First-principles data

Q: What does r2SCAN+rVV10 give for a surface Zn atom (bonded to 2 O, and to 2 F of the adsorbate; 0.1 Å below the adsorbate-free surface's top heavy atom) beside reacted MoF6 (split into F5MoO (with O from the slab, on Zn) and F (on Zn)) on bare wurtzite ZnO(10-10) (coverage 0.75 per nm²) (remark: other products may be lower)?
A: The length of the shortest zinc–oxygen bond is 1.89 Å, the longest Zn–O bond is 1.91 Å, the minimum Zn–F bond distance to the adsorbed species is 1.94 Å and the longest Zn–F bond length to the adsorbate is 2.05 Å.

Q: What does r2SCAN+rVV10 give for a Zn atom (bonded to 2 O of the surface) of the adsorbed product of the step O-ZnCl* + H → O-Zn* + HCl (earlier: ZnCl2 binds at O-H and loses Cl as HCl) on (101)-oriented α-cristobalite SiO2 with a single-silanol surface concentration of 4.9 × 10¹⁴ cm⁻² (coverage = 0.61/nm2) (remark: the product may have lower forms)?
A: The smallest r(Zn–O) to a substrate atom is 1.85 Å, the length of the longest bond from zinc to surface oxygen is 2.24 Å and the vertical position with respect to the top non-H surface atom prior to adsorption is 0.5 Å.